Computed values

Compound	Space group	Functional	Largest lasting moment of a d shell in the paramagnet [μB]	Largest instantaneous moment of a d shell [μB]
cubic ordered Mn3Ge0.5Sn0.5	Pm-3	PBEsol+DMFT	3.433	3.605